crystal; system; method; remark; result
outward diffusive transport of nitrogen at the stepped (321)-oriented Mo surface; the most weakly bound atom of an adsorbed layer of 5.4 N atoms/nm² (3 per cell), with the others left on the surface, from its most stable site 2.15 to 4.3 Å deep to that up to 2.15 Å deep; BEEF-vdW + harmonic transition-state theory on rescaled rev-vdW-DF2 geometries and vibrations; "not checked against measurements; a whole plane shifted sideways, so it may depend on the slab's size"; "decimal logarithm of the rate constant k in reciprocal seconds at 200 °C 1.5; decimal logarithm of the rate constant k in reciprocal seconds at 300 °C 3.5; decimal logarithm of the rate constant k in reciprocal seconds at 400 °C 4.9"
outward migration of atomic oxygen at the silicon-terminated (011) surface of PtSi; axes b < a < c, 1.3 O atoms/nm², from its most stable site 2.37 to 4.73 Å deep to that up to 2.37 Å deep; RPBE + harmonic transition-state theory on rescaled rev-vdW-DF2 geometries and vibrations; not checked against measurements; "decimal logarithm of the rate constant k in reciprocal seconds at 200 °C 4.9; decimal logarithm of the rate constant k in reciprocal seconds at 300 °C 6.3; decimal logarithm of the rate constant k in reciprocal seconds at 400 °C 7.3"
outward diffusion of N at the Ru(10-10) surface; the most weakly bound atom of an adsorbed layer of 10.1 N atoms/nm² (7 per cell), with the others left on the surface, from its most stable site 2.15 to 4.3 Å deep to that up to 2.15 Å deep; rev-vdW-DF2 + harmonic transition-state theory; "not checked against measurements; the saddle leads to a state with another adatom moved"; "decimal logarithm of the rate constant k in reciprocal seconds at 200 °C 1.1; decimal logarithm of the rate constant k in reciprocal seconds at 300 °C 3.2; decimal logarithm of the rate constant k in reciprocal seconds at 400 °C 4.6"
diffusion of subsurface S toward the Cu(100) surface; 1.7 S atoms/nm², from its most stable site 2.15 to 4.3 Å deep to that on the surface; rev-vdW-DF2 + harmonic transition-state theory; "not checked against measurements; the saddle leads to a state with a displaced host atom"; "decimal logarithm of the rate constant k in reciprocal seconds at 200 °C 11.8; decimal logarithm of the rate constant k in reciprocal seconds at 300 °C 12.0; decimal logarithm of the rate constant k in reciprocal seconds at 400 °C 12.1"
outward N transport at the C49-TiSi2(021) surface terminated by Si; axes a < c < b, the most weakly bound atom of an adsorbed layer of 4.9 N atoms/nm² (4 per cell), with the others left on the surface, from its most stable site up to 2.37 Å deep to that on the surface; RPBE + harmonic transition-state theory on rescaled rev-vdW-DF2 geometries and vibrations; "not checked against measurements; the real surface would probably be partly covered by its own adatoms"; "decimal logarithm of the rate constant k in reciprocal seconds at 200 °C 6.2; decimal logarithm of the rate constant k in reciprocal seconds at 300 °C 7.4; decimal logarithm of the rate constant k in reciprocal seconds at 400 °C 8.2"
a-SiBCN (8 at.% H, Si28B24N54C8H10 supercell); reaction Si-C + CH3OH → Si-OCH3 + H-C of one molecule with one Si-C bond, at one 1.82 Å bond picked for a low transition state, with the attacked Si bonded to 3 N and 1 C, and the leaving C to 1 B and 2 Si at angles of 106° and 133° to the bond; transition-state theory on r²SCAN+rVV10; "not checked against measurements; the glass is a bond-switching model; other bonds change too; this glass's gap and easiest reactions may be those of defects; the attacked bond doesn't fully break; no tunnelling or back reaction"; "log10 of the rate constant in s⁻¹ from the pre-reaction complex at 400 °C 7.6; log10 of the rate constant in s⁻¹ from the pre-reaction complex at 900 °C 9.5"
H migration toward the surface in the Si-terminated hexagonal MoSi2(10-11) slab; the most weakly bound atom of an adsorbed layer of 9.8 H atoms/nm² (7 per cell), with the others left on the surface, from its most stable site up to 2.15 Å deep to that on the surface, no tunneling; RPBE + harmonic transition-state theory on rescaled rev-vdW-DF2 geometries and vibrations; not checked against measurements; "decimal logarithm of the rate constant k in reciprocal seconds at 200 °C 11.6; decimal logarithm of the rate constant k in reciprocal seconds at 300 °C 11.9; decimal logarithm of the rate constant k in reciprocal seconds at 400 °C 12.1"